Calculations on a (130)-oriented LaLuWB₆ surface in Pbam with DFT (r2SCAN) yield a surface energy of 2.23 J/m².
With DFT (r2SCAN), we obtain for a (10-10)-oriented ordered HfSe₀.₂₅S₀.₇₅ surface in P-6m2 a surface energy of 1.62 J/m².
With r2SCAN+rVV10, we obtain for the (140) surface of TlGeTe2 in P21/c (remark: may be polar) a surface energy of 0.29 J/m².
Calculations on the (20-21) surface of BaAu2 in P6/mmm with r2SCAN+rVV10 yield a surface energy of 0.84 J/m².
Calculations on a (10-11)-oriented ScW₂C₃ surface in P6₃/mmc with DFT (PBEsol) yield a surface energy of 3.04 J/m².
Calculations on the (110) surface of ScNi2B2C in P4/mmm (no spin) with DFT (r2SCAN) yield a surface energy of 1.95 J/m².
With DFT (r2SCAN), we obtain for a (100)-oriented K₃WN₃ surface in Cmcm a surface energy of 0.52 J/m².
Calculations on a (010)-oriented MgBeGeSiN₄ surface in Pc with DFT (r2SCAN) yield a surface energy of 2.03 J/m².
With DFT (PBEsol), we obtain for a (100)-oriented Be₂Ge₅N₈ surface in P2₁/m a surface energy of 1.16 J/m².
Calculations on a (001)-oriented TiMoH₂S₂ surface in Pmc2₁ with r2SCAN+rVV10 yield a surface energy of 0.90 J/m².
With r2SCAN+rVV10, we obtain for a (10-14)-oriented Sb₃AsO₆ surface in R-3m a surface energy of 0.26 J/m².
Calculations on the (01-12) surface of Ca2MgTe3 in P-3m1 with r2SCAN+rVV10 yield a surface energy of 0.43 J/m².
Calculations on a (101)-oriented BeH₂ surface in P4₁2₁2 with DFT (r2SCAN) yield a surface energy of 0.47 J/m².
With DFT (r2SCAN), we obtain for a (311)-oriented ZrB₁₂ surface in Fm-3m a surface energy of 2.94 J/m².
With DFT (r2SCAN), we obtain for a (110)-oriented Tl₄Al₃Si₃O₁₂F surface in P-43n a surface energy of 0.76 J/m².
With r2SCAN+rVV10, we obtain for the (101) surface of Rb4O in I4/mmm a surface energy of 0.14 J/m².
With DFT (r2SCAN), we obtain for a (110)-oriented GaSiSb surface in P4₁2₁2 (remark: may be polar) a surface energy of 0.83 J/m².
Calculations on a (100)-oriented Y₂Mo₄O₁₅ surface in P2₁/c with DFT (r2SCAN) yield a surface energy of 0.44 J/m².
Calculations on a (111)-oriented Ac₃C₄ surface in Cmmm with DFT (r2SCAN) yield a surface energy of 0.56 J/m².
Calculations on a (01-18)-oriented BaGe₂B₆ surface in R3m with DFT (r2SCAN) (remark: may be polar) yield a surface energy of 1.34 J/m².
Calculations on the (10-10) surface of Ba3PbO in P63/mmc with DFT (r2SCAN) yield a surface energy of 0.58 J/m².
With DFT (r2SCAN), we obtain for a (001)-oriented MnAg₃ surface in P4/nmm a surface energy of 0.99 J/m².
With DFT (r2SCAN), we obtain for the (100) surface of Ta10Ga5GeC2 in P1 a surface energy of 2.01 J/m².
Calculations on a (101)-oriented KTlRe₂O₈ surface in I-4 with DFT (r2SCAN) yield a surface energy of 0.19 J/m².